Computed values

At the ωB97M-V/C-PCM//B3LYP-D4 level, Si-N bond breaking by H2O (H₃PO₄-assisted, aqueous, Si3N4 cluster model Si(OH)₃-NHSiH₃) (3 added explicit waters, c(etchant) = 1 mol/L, along the associative path) (remark: this method missed its lab check; the change with temperature is unreliable; ωB97M-V's Si-N barriers are far below those from measured etch rates) shows a decadic logarithm of the Eyring–Polanyi rate per bond in s⁻¹ at 80 °C with etchant at 1 mol dm⁻³ of 4.6 and a decadic logarithm of the Eyring–Polanyi rate per bond in s⁻¹ at 160 °C with etchant at 1 mol dm⁻³ of 4.1. According to PBE0-D3(BJ)/SMD//B3LYP-D4, aqueous Si-Ge scission with OH⁻ as the etching species (Si(GeH₃)(OH)₂-GeH₃ cluster for SiGe) (3 added explicit waters, c(etchant) = 1 mol/L, along the associative path) (remark: this method missed its lab check; the change with temperature is unreliable; ωB97M-V's barriers for Ge and SiGe are far above those from measured etch rates) has a decadic logarithm of the Eyring–Polanyi rate per bond in s⁻¹ at 80 °C with etchant at 1 mol dm⁻³ of 4.4. According to PBE0-D3(BJ)/SMD//B3LYP-D4, H₃PO₄-mediated Si–N bond cleavage in the Si(NH₂)₂F-NHSiH₃ cluster model of SiN_x in water (2 added explicit waters, c(etchant) = 1 mol/L, along the associative path) (remark: this method missed its lab check; the change with temperature is unreliable; probably overstates the barrier, as another protonated group would leave first; ωB97M-V's Si-N barriers are far below those from measured etch rates) has a decadic logarithm of the Eyring–Polanyi rate per bond in s⁻¹ at 80 °C with etchant at 1 mol dm⁻³ of 9.5 and a decadic logarithm of the Eyring–Polanyi rate per bond in s⁻¹ at 160 °C with etchant at 1 mol dm⁻³ of 9.7. At the ωB97M-V/C-PCM//B3LYP-D4 level, the aqueous cleavage of the Si-O bond of SiF3-OSi(OH)3 (a cluster model of SiO2) by HF with H3PO4 (3 further explicit waters, etchant at 1 mol/L, its parts already together, associative path) (remark: this method missed its lab check; the change with temperature is unreliable) shows a log10 of the Eyring rate constant per bond (s⁻¹) at 80 °C and 1 M preassociated etchant of 3.6 and a log10 of the Eyring rate constant per bond (s⁻¹) at 160 °C and 1 M preassociated etchant of 3.2.